the gas-phase dissociative ionization e⁻ + Ru(EtCp) → Ru⁺ + EtCp + 2 e⁻ was studied in B2GP-PLYP-D3(BJ)//ωB97X-D3(BJ) (remark: not checked against measurements; an atom's spin-orbit lowering may be too small), where its thermodynamic threshold (T = 0 K) equals 10.59 eV. the gas-phase dissociative ionization e⁻ + CHF2OCH3 → CHF2OCH2⁺ + H + 2 e⁻ (parent molecule: difluoromethyl methyl ether) was studied in CCSD(T)//ωB97X-D3(BJ), where its thermodynamic threshold (T = 0 K) equals 11.98 eV.